First-principles data

wurtzite GaN with Zn on 12.5% of the cation sites and Ti on 12.5% of the cation sites, stress-free, one quasi-random Ga36Zn6Ti6N48 cell, single domain; DFT-HSE06 (remark: not checked against measurements); piezoelectric stress coefficient e$_{33}$ 0.90 C/m²; piezoelectric stress coefficient e$_{31}$ -0.40 C/m²; piezoelectric stress coefficient e$_{15}$ -0.21 C/m²; effective e$_{31}$ of a clamped film -0.69 C/m²
Pca2₁ ZrO$_2$ with 3.12% La on cation sites and 1.56% F on anion sites, zero stress, single Zr$_{31}$LaO$_{63}$F SQS, single domain, axis 1 ∥ long axis, axis 3 ∥ P (fluorite reference); DFT-PBEsol (remark: not checked against measurements); piezoelectric stress coefficient e$_{33}$ -1.60 C/m²; piezoelectric stress coefficient e$_{31}$ -1.62 C/m²; piezoelectric stress coefficient e$_{32}$ -1.75 C/m²; piezoelectric stress coefficient e$_{15}$ -0.27 C/m²; piezoelectric stress coefficient e$_{24}$ 0.79 C/m²
wz-GaN with a cation-site Gd concentration of 8.33%, (0001) growth plane, -1% biaxial strain, one quasi-random Ga$_{44}$Gd$_4$N$_{48}$ simulation cell, free of domain walls; r2SCAN+rVV10 (remark: not checked against measurements); piezoelectric stress coefficient e$_{33}$ 0.88 C/m²; piezoelectric stress coefficient e$_{31}$ -0.57 C/m²; piezoelectric stress coefficient e$_{15}$ -0.38 C/m²; effective e$_{31}$ of a clamped film -0.86 C/m²
polar orthorhombic (Pca21) ZrO2 with Sn on 3.12% of the cation sites, stress-free, one quasi-random Zr31SnO64 cell, single domain, axis 1 the long one and 3 along the polarization as counted from fluorite; DFT-HSE06 (remark: not checked against measurements); piezoelectric stress coefficient e$_{33}$ -1.65 C/m²; piezoelectric stress coefficient e$_{31}$ -2.47 C/m²; piezoelectric stress coefficient e$_{32}$ -1.97 C/m²; piezoelectric stress coefficient e$_{15}$ -0.39 C/m²; piezoelectric stress coefficient e$_{24}$ 0.59 C/m²
Pca2_1 ZrO$_2$:Ce (6.25% of cation sites) with the dopants placed in successive adjacent cation planes perpendicular to the polar phase's c axis, fully relaxed Zr$_{30}$Ce$_2$O$_{64}$ supercell, single-domain, x_1 along the long axis and x_3 along P, with P referenced to fluorite; DFT-PBEsol (remark: not checked against measurements); piezoelectric stress coefficient e$_{33}$ -1.72 C/m²; piezoelectric stress coefficient e$_{31}$ -1.52 C/m²; piezoelectric stress coefficient e$_{32}$ -1.88 C/m²; piezoelectric stress coefficient e$_{15}$ -0.21 C/m²; piezoelectric stress coefficient e$_{24}$ 0.78 C/m²
wurtzite AlN with Be on 25% of the cation sites and Ti on 25% of the cation sites, stress-free, one quasi-random Al24Be12Ti12N48 cell, single domain; DFT-PBEsol (remark: not checked against measurements; linear only in small strains); piezoelectric stress coefficient e$_{33}$ 3.34 C/m²; piezoelectric stress coefficient e$_{31}$ -0.43 C/m²; piezoelectric stress coefficient e$_{15}$ -0.04 C/m²; effective e$_{31}$ of a clamped film -2.73 C/m²
wurtzite Al0.83Sc0.17N with Gd on 8.33% of the cation sites, stress-free, one quasi-random Al36Sc8Gd4N48 cell, single domain; DFT (LDA) (remark: not checked against measurements); piezoelectric stress coefficient e$_{33}$ 2.31 C/m²; piezoelectric stress coefficient e$_{31}$ -0.76 C/m²; piezoelectric stress coefficient e$_{15}$ -0.35 C/m²; effective e$_{31}$ of a clamped film -2.03 C/m²
La-substituted polar orthorhombic ZrO$_2$ with La on 6.25% of cation sites and 1.56% of the O sites vacant to compensate it, zero stress, single Zr$_{30}$La$_2$O$_{63}$ SQS, single domain, axis 1 ∥ long axis, axis 3 ∥ P (fluorite reference); DFT-r2SCAN (remark: not checked against measurements); piezoelectric stress coefficient e$_{33}$ -1.49 C/m²; piezoelectric stress coefficient e$_{31}$ -1.92 C/m²; piezoelectric stress coefficient e$_{32}$ -1.91 C/m²; piezoelectric stress coefficient e$_{15}$ -0.37 C/m²; piezoelectric stress coefficient e$_{24}$ 0.67 C/m²
wz-AlN with a cation-site Y concentration of 33.3%, (0001) growth plane, +3% biaxial strain, one quasi-random Al$_{32}$Y$_{16}$N$_{48}$ simulation cell, free of domain walls; DFT-r2SCAN (remark: not checked against measurements); piezoelectric stress coefficient e$_{33}$ 2.46 C/m²; piezoelectric stress coefficient e$_{31}$ -0.57 C/m²; piezoelectric stress coefficient e$_{15}$ -0.19 C/m²; effective e$_{31}$ of a clamped film -1.92 C/m²
polar orthorhombic (Pca21) Hf0.5Zr0.5O2 with Sr on 3.12% of the cation sites and compensating vacancies on 1.56% of the O sites, (001) film at 0% biaxial strain, one quasi-random Zr16Hf15SrO63 cell, single domain, axis 1 the long one and 3 along the polarization as counted from fluorite; DFT (LDA) (remark: not checked against measurements); piezoelectric stress coefficient e$_{33}$ -1.60 C/m²; piezoelectric stress coefficient e$_{31}$ -1.04 C/m²; piezoelectric stress coefficient e$_{32}$ -1.61 C/m²; piezoelectric stress coefficient e$_{15}$ -0.15 C/m²; piezoelectric stress coefficient e$_{24}$ 0.67 C/m²
wurtzite GaN co-doped with Zn (8.33% of cation sites) and Ti (8.33% of cation sites), (0001) growth plane, -2% biaxial strain, one quasi-random Ga$_{40}$Zn$_4$Ti$_4$N$_{48}$ simulation cell, free of domain walls; r2SCAN+rVV10 (remark: not checked against measurements); piezoelectric stress coefficient e$_{33}$ 0.60 C/m²; piezoelectric stress coefficient e$_{31}$ -0.62 C/m²; piezoelectric stress coefficient e$_{15}$ -0.36 C/m²; effective e$_{31}$ of a clamped film -0.80 C/m²
wurtzite Ga0.75Sc0.25N with B on 2.08% of the cation sites, stress-free, one quasi-random Ga35Sc12BN48 cell, single domain; DFT-HSE06 (remark: not checked against measurements); piezoelectric stress coefficient e$_{33}$ 1.47 C/m²; piezoelectric stress coefficient e$_{31}$ -0.50 C/m²; piezoelectric stress coefficient e$_{15}$ -0.24 C/m²; effective e$_{31}$ of a clamped film -1.14 C/m²
wz-GaN with a cation-site Sc concentration of 50%, (0001) growth plane, +2% biaxial strain, one quasi-random Ga$_{24}$Sc$_{24}$N$_{48}$ simulation cell, free of domain walls; DFT (LDA) (remark: not checked against measurements); piezoelectric stress coefficient e$_{33}$ 4.16 C/m²; piezoelectric stress coefficient e$_{31}$ -0.75 C/m²; piezoelectric stress coefficient e$_{15}$ -0.12 C/m²; effective e$_{31}$ of a clamped film -5.13 C/m²
o-ZrO$_2$ (Pca2₁, polar), (001) film with ε$_{xx}$ = ε$_{yy}$ = -3% in the film plane, monodomain, index 1 for the long axis, index 3 for the polarization direction relative to fluorite; DFT (LDA) (remark: not checked against measurements; functionals disagree widely); piezoelectric stress coefficient e$_{33}$ -0.85 C/m²
wurtzite GaN with Si on 12.5% of the cation sites and compensating vacancies on 4.17% of the cation sites, stress-free, one quasi-random Ga40Si6N48 cell, single domain; DFT (LDA) (remark: not checked against measurements); piezoelectric stress coefficient e$_{33}$ 0.87 C/m²; piezoelectric stress coefficient e$_{31}$ -0.42 C/m²; piezoelectric stress coefficient e$_{15}$ -0.32 C/m²; effective e$_{31}$ of a clamped film -0.63 C/m²
polar orthorhombic (Pca21) HfO2 with Si on 6.25% of the cation sites and uncompensated vacancies on 1.56% of the O sites, stress-free, one quasi-random Hf30Si2O63 cell, single domain, axis 1 the long one and 3 along the polarization as counted from fluorite; DFT-PBEsol (remark: not checked against measurements); piezoelectric stress coefficient e$_{33}$ -1.65 C/m²; piezoelectric stress coefficient e$_{31}$ -1.79 C/m²; piezoelectric stress coefficient e$_{32}$ -1.22 C/m²; piezoelectric stress coefficient e$_{15}$ -0.40 C/m²; piezoelectric stress coefficient e$_{24}$ 0.89 C/m²
wz-Zn$_{0.67}$Mg$_{0.33}$O with a cation-site Ca concentration of 4.17%, zero stress, single Zn$_{30}$Mg$_{16}$Ca$_2$O$_{48}$ SQS, monodomain state; DFT (LDA) (remark: not checked against measurements); piezoelectric stress coefficient e$_{33}$ 1.55 C/m²; piezoelectric stress coefficient e$_{31}$ -0.67 C/m²; piezoelectric stress coefficient e$_{15}$ -0.48 C/m²; effective e$_{31}$ of a clamped film -1.62 C/m²
ZrO$_2$ (polar orthorhombic, No. 29) doped with Sc and Nb on 12.5% and 12.5% of the cation sites respectively, zero stress, single Zr$_{24}$Sc$_4$Nb$_4$O$_{64}$ SQS, single domain, axis 1 ∥ long axis, axis 3 ∥ P (fluorite reference); DFT-PBEsol (remark: not checked against measurements); piezoelectric stress coefficient e$_{33}$ -1.60 C/m²; piezoelectric stress coefficient e$_{31}$ -2.12 C/m²; piezoelectric stress coefficient e$_{32}$ -1.99 C/m²; piezoelectric stress coefficient e$_{15}$ -0.38 C/m²; piezoelectric stress coefficient e$_{24}$ 0.81 C/m²
wz-ZnO with a cation-site Ca concentration of 8.33%, (0001) growth plane, -2% biaxial strain, one quasi-random Zn$_{44}$Ca$_4$O$_{48}$ simulation cell, free of domain walls; DFT (LDA) (remark: not checked against measurements); piezoelectric stress coefficient e$_{33}$ 1.14 C/m²; piezoelectric stress coefficient e$_{31}$ -0.78 C/m²; piezoelectric stress coefficient e$_{15}$ -0.59 C/m²; effective e$_{31}$ of a clamped film -1.38 C/m²
wz-AlN with a cation-site Er concentration of 41.7%, zero stress, single Al$_{28}$Er$_{20}$N$_{48}$ SQS, monodomain state; DFT (LDA) (remark: not checked against measurements); piezoelectric stress coefficient e$_{33}$ 2.40 C/m²; piezoelectric stress coefficient e$_{31}$ -0.77 C/m²; piezoelectric stress coefficient e$_{15}$ -0.36 C/m²; effective e$_{31}$ of a clamped film -2.41 C/m²
Y,Ce-codoped polar orthorhombic (Pca2_1) HfO$_2$ with Y on 12.5% and Ce on 6.25% of the cation sites and compensating vacancies on 3.12% of the O sites, zero stress, single Hf$_{26}$Y$_4$Ce$_2$O$_{62}$ SQS, single domain, axis 1 ∥ long axis, axis 3 ∥ P (fluorite reference); r2SCAN+rVV10 (remark: not checked against measurements; the polar phase is strongly distorted); piezoelectric stress coefficient e$_{33}$ -0.51 C/m²; piezoelectric stress coefficient e$_{31}$ -0.20 C/m²; piezoelectric stress coefficient e$_{32}$ -0.74 C/m²; piezoelectric stress coefficient e$_{15}$ 0.19 C/m²; piezoelectric stress coefficient e$_{24}$ 0.54 C/m²
wurtzite AlN co-doped with Mg (25% of cation sites) and W (8.33% of cation sites), zero stress, single Al$_{32}$Mg$_{12}$W$_4$N$_{48}$ SQS, monodomain state; DFT (LDA) (remark: not checked against measurements; the gap is narrow, which makes responses unsure); piezoelectric stress coefficient e$_{33}$ 2.07 C/m²; piezoelectric stress coefficient e$_{31}$ -0.59 C/m²; piezoelectric stress coefficient e$_{15}$ -0.33 C/m²; effective e$_{31}$ of a clamped film -1.57 C/m²
polar orthorhombic (Pca21) HfO2 with Al on 6.25% of the cation sites and compensating vacancies on 1.56% of the O sites, (001) film at -1% biaxial strain, one quasi-random Hf30Al2O63 cell, single domain, axis 1 the long one and 3 along the polarization as counted from fluorite; DFT-r2SCAN (remark: not checked against measurements); piezoelectric stress coefficient e$_{33}$ -1.06 C/m²; piezoelectric stress coefficient e$_{31}$ -1.77 C/m²; piezoelectric stress coefficient e$_{32}$ -1.59 C/m²; piezoelectric stress coefficient e$_{15}$ -0.33 C/m²; piezoelectric stress coefficient e$_{24}$ 0.91 C/m²
wurtzite Al$_{0.75}$Sc$_{0.25}$N co-doped with Ca (8.33% of cation sites) and Hf (8.33% of cation sites), zero stress, single Al$_{28}$Sc$_{12}$Hf$_4$Ca$_4$N$_{48}$ SQS, monodomain state; DFT-HSE06 (remark: not checked against measurements); piezoelectric stress coefficient e$_{33}$ 2.64 C/m²; piezoelectric stress coefficient e$_{31}$ -0.72 C/m²; piezoelectric stress coefficient e$_{15}$ -0.26 C/m²; effective e$_{31}$ of a clamped film -2.54 C/m²
wz-AlN with In on 16.7% of all cation sites, ordered into alternate cation layers along c, σ = 0, Al$_{40}$In$_8$N$_{48}$ supercell, monodomain; DFT-PBEsol (remark: not checked against measurements); piezoelectric stress coefficient e$_{33}$ 1.36 C/m²; piezoelectric stress coefficient e$_{31}$ -0.60 C/m²; piezoelectric stress coefficient e$_{15}$ -0.38 C/m²; effective e$_{31}$ of a clamped film -1.01 C/m²
wz-Al$_{0.67}$Sc$_{0.33}$N with a cation-site Ga concentration of 50%, zero stress, single Ga$_{24}$Sc$_{16}$Al$_8$N$_{48}$ SQS, monodomain state; DFT-r2SCAN (remark: not checked against measurements); piezoelectric stress coefficient e$_{33}$ 1.78 C/m²; piezoelectric stress coefficient e$_{31}$ -0.56 C/m²; piezoelectric stress coefficient e$_{15}$ -0.24 C/m²; effective e$_{31}$ of a clamped film -1.50 C/m²
wz-Al$_{0.75}$Sc$_{0.25}$N with a cation-site Y concentration of 8.33%, (0001) growth plane, -3% biaxial strain, one quasi-random Al$_{32}$Sc$_{12}$Y$_4$N$_{48}$ simulation cell, free of domain walls; DFT (LDA) (remark: not checked against measurements); piezoelectric stress coefficient e$_{33}$ 1.80 C/m²; piezoelectric stress coefficient e$_{31}$ -0.83 C/m²; piezoelectric stress coefficient e$_{15}$ -0.57 C/m²; effective e$_{31}$ of a clamped film -1.76 C/m²
Ca-substituted polar orthorhombic HfO$_2$ with Ca on 6.25% of cation sites and 3.12% of the O sites vacant to compensate it, zero stress, single Hf$_{30}$Ca$_2$O$_{62}$ SQS, single domain, axis 1 ∥ long axis, axis 3 ∥ P (fluorite reference); DFT-HSE06 (remark: not checked against measurements); piezoelectric stress coefficient e$_{33}$ -1.03 C/m²; piezoelectric stress coefficient e$_{31}$ -1.41 C/m²; piezoelectric stress coefficient e$_{32}$ -1.36 C/m²; piezoelectric stress coefficient e$_{15}$ -0.26 C/m²; piezoelectric stress coefficient e$_{24}$ 0.44 C/m²
wurtzite ZnO with Be on 25% of the cation sites, (0001) film at -1% biaxial strain, one quasi-random Zn36Be12O48 cell, single domain; DFT (LDA) (remark: not checked against measurements); piezoelectric stress coefficient e$_{33}$ 1.00 C/m²; piezoelectric stress coefficient e$_{31}$ -0.70 C/m²; piezoelectric stress coefficient e$_{15}$ -0.51 C/m²; effective e$_{31}$ of a clamped film -1.14 C/m²
Hf$_{0.5}$Zr$_{0.5}$O$_2$:Te (Pca2₁, Te on 12.5% of cation sites), zero stress, single Hf$_{14}$Zr$_{14}$Te$_4$O$_{64}$ SQS, single domain, axis 1 ∥ long axis, axis 3 ∥ P (fluorite reference); DFT-PBEsol (remark: not checked against measurements; functionals disagree widely); piezoelectric stress coefficient e$_{33}$ -0.84 C/m²
HfO$_2$:Sn (Pca2₁, Sn on 3.12% of cation sites), zero stress, single Hf$_{31}$SnO$_{64}$ SQS, single domain, axis 1 ∥ long axis, axis 3 ∥ P (fluorite reference); DFT-PBEsol (remark: not checked against measurements); piezoelectric stress coefficient e$_{33}$ -1.43 C/m²; piezoelectric stress coefficient e$_{31}$ -1.72 C/m²; piezoelectric stress coefficient e$_{32}$ -1.44 C/m²; piezoelectric stress coefficient e$_{15}$ -0.26 C/m²; piezoelectric stress coefficient e$_{24}$ 0.64 C/m²
wz-Ga$_{0.75}$Sc$_{0.25}$N with a cation-site Y concentration of 4.17%, zero stress, single Ga$_{34}$Sc$_{12}$Y$_2$N$_{48}$ SQS, monodomain state; DFT-r2SCAN (remark: not checked against measurements); piezoelectric stress coefficient e$_{33}$ 1.62 C/m²; piezoelectric stress coefficient e$_{31}$ -0.51 C/m²; piezoelectric stress coefficient e$_{15}$ -0.27 C/m²; effective e$_{31}$ of a clamped film -1.28 C/m²